DFT results

| Compound | Symmetry | Method | N(E) within ~0.2 eV of EF [states/eV per atom] | Spin polarization near the Fermi level [%] | Maximum local spin moment [μB] |
|---|---|---|---|---|---|
| tetragonal Cu4Fe3Ni | P-4m2 | DFT-HSE06 | 0.396 | -33.51 | 3.287 |